DFT results

compound, symmetry, method, result
CrLu2O6, "I-42m, tetragonal", DFT (PBEsol), elastic stiffness c13 109.5 GPa; elastic stiffness c33 222.8 GPa; elastic stiffness c44 25.25 GPa; Hill-averaged Poisson ratio 0.370; polycrystalline P-wave velocity 5.213 km s⁻¹; aggregate shear-wave velocity VS 2.369 km s⁻¹
Bi2Ag3Rb2Fr, "R-3m, rhombohedral", DFT (PBEsol), elastic stiffness c13 12.42 GPa; elastic stiffness c33 30.61 GPa; elastic stiffness c44 11.97 GPa; Hill-averaged Poisson ratio 0.278; polycrystalline P-wave velocity 2.137 km s⁻¹; aggregate shear-wave velocity VS 1.185 km s⁻¹
RuIrW2, "I4/mmm, tetragonal", HSE12s, elastic stiffness c13 249.1 GPa; elastic stiffness c33 621.9 GPa; elastic stiffness c44 218.2 GPa; Hill-averaged Poisson ratio 0.285; polycrystalline P-wave velocity 5.702 km s⁻¹; aggregate shear-wave velocity VS 3.129 km s⁻¹
AlCu2Mo, "P4/mmm, tetragonal", DFT (PBEsol), elastic stiffness c13 145.6 GPa; elastic stiffness c33 244.5 GPa; elastic stiffness c44 108.7 GPa; orientationally averaged unscreened plasma frequency 4.055 eV; ab-plane unscreened plasma frequency 4.092 eV; Drude plasma frequency for light polarized along c 3.980 eV
HfPd2Cu, I4/mmm, DFT (PBEsol), elastic stiffness c13 149.6 GPa; elastic stiffness c33 277.6 GPa; elastic stiffness c44 89.22 GPa; orientationally averaged unscreened plasma frequency 4.676 eV; ab-plane unscreened plasma frequency 4.476 eV; Drude plasma frequency for light polarized along c 5.051 eV
NiCo5, "P4/mmm, tetragonal", DFT (r2SCAN), elastic stiffness c13 166.6 GPa; elastic stiffness c33 295.6 GPa; elastic stiffness c44 154.9 GPa; largest single-site spin moment (m_max) 1.974 Bohr magnetons; Hill-averaged Poisson ratio 0.284; polycrystalline P-wave velocity 6.213 km s⁻¹
Ba4N2FCl, R-3m, DFT (PBEsol), elastic stiffness c13 33.87 GPa; elastic stiffness c33 77.80 GPa; elastic stiffness c44 22.25 GPa; Hill-averaged Poisson ratio 0.305; polycrystalline P-wave velocity 3.829 km s⁻¹; aggregate shear-wave velocity VS 2.029 km s⁻¹
CaBa4Se5, "R-3m, rhombohedral", DFT (PBEsol), elastic stiffness c13 31.19 GPa; elastic stiffness c33 65.82 GPa; elastic stiffness c44 32.98 GPa; Hill-averaged Poisson ratio 0.263; polycrystalline P-wave velocity 3.857 km s⁻¹; aggregate shear-wave velocity VS 2.188 km s⁻¹